{"formula": "Zn3SeTe2(10-10)", "sg": "P63mc, #186", "case": "3.6 Å film", "xc": "DFT (r2SCAN)", "calculated band gap [eV]": 2.35}
{"formula": "Zr2AuAg", "sg": "P4mm, #99", "xc": "DFT (r2SCAN)", "calculated band gap [eV]": 0.00}
{"formula": "Ti4AlC2S(11-20)", "sg": "P-6m2, #187", "case": "4.7 Å film", "xc": "HISS", "calculated band gap [eV]": 0.00}
{"formula": "TaPd(110)", "sg": "P4/nmm, #129", "case": "11.6 Å film", "xc": "DFT (r2SCAN)", "calculated band gap [eV]": 0.00}
{"formula": "Li2SiSe3", "sg": "Cmc21", "xc": "DD-RSH-CAM", "calculated band gap [eV]": 3.75}
{"formula": "Pd3AgCu2(10-10)", "sg": "P-3m1, #164", "case": "7.1 Å film", "xc": "hybrid DFT (HSE06)", "calculated band gap [eV]": 0.00}
{"formula": "Nb2ZnAl3", "sg": "P63/mmc", "case": "(10-10) surface, 13.3 Å film", "xc": "DFT (PBEsol)", "calculated band gap [eV]": 0.00}
{"formula": "Co2Ni3Al2(100)", "sg": "C2/m, #12", "case": "3.7 Å film", "xc": "PBEsol+SOC", "calculated band gap [eV]": 0.00}
{"formula": "Mn4Fe2Pd2Co3Ni", "sg": "I4mm, #107", "xc": "DFT (r2SCAN)", "calculated band gap [eV]": 0.00}
{"formula": "CsFe2SbP", "sg": "Cmcm, #63", "xc": "TM", "calculated band gap [eV]": 0.00}
{"formula": "BaMo3Se3(0001)", "sg": "P63/m, #176", "case": "11.2 Å film", "xc": "DFT (r2SCAN)", "calculated band gap [eV]": 0.00}
{"formula": "Pd2ZrSi2", "sg": "I4/mmm", "xc": "HISS", "calculated band gap [eV]": 0.00}
{"formula": "MgSc3Ru2(110)", "sg": "P4/mmm, #123", "case": "9.1 Å film", "xc": "DFT (r2SCAN)", "calculated band gap [eV]": 0.00}
{"formula": "CdC2N2S2", "sg": "C2/c, #15", "xc": "DFT (PBEsol)", "calculated band gap [eV]": 2.50}
{"formula": "CdNiF4", "case": "(010) film, about 10 Å thick ({110} on the underlying tetragonal axes), with Cl for the outermost F", "xc": "hybrid DFT (HSE06)", "calculated band gap [eV]": 2.74}
{"formula": "Ru2Ir2CuAl3(10-10)", "sg": "R-3m, #166", "case": "4.9 Å film", "xc": "hybrid DFT (HSE06)", "calculated band gap [eV]": 0.00}
{"formula": "TaSn3S6Se2", "sg": "Pm, #6", "case": "freestanding sheet, 1 layer", "xc": "HISS", "calculated band gap [eV]": 0.00}
{"formula": "Hf5Zn(110)", "sg": "P4/mmm, #123", "case": "4.4 Å film", "xc": "DFT-LDA", "calculated band gap [eV]": 0.00}
{"formula": "Y2TeS", "sg": "P63/mmc", "case": "(11-20) surface, 4.0 Å film", "xc": "hybrid DFT (HSE06)", "calculated band gap [eV]": 0.00}
{"formula": "V3PO7", "sg": "R3m, #160", "xc": "DFT (r2SCAN)", "calculated band gap [eV]": 0.78}
{"formula": "TaVMoC2(11-20)", "sg": "R3m, #160", "case": "7.6 Å film", "xc": "DFT (r2SCAN)", "calculated band gap [eV]": 0.00}
{"formula": "Rb2TeO2F4(101)", "sg": "I4/m, #87", "case": "20.4 Å film", "xc": "DFT (PBEsol)", "calculated band gap [eV]": 3.29}
{"formula": "Sc2AgGa2(010)", "sg": "C2/m, #12", "case": "4.2 Å film", "xc": "DFT-LDA", "calculated band gap [eV]": 0.00}
{"formula": "TaFeB4", "sg": "P6/mmm", "case": "(11-20) surface, 6.2 Å film", "xc": "DFT (PBEsol)", "calculated band gap [eV]": 0.00}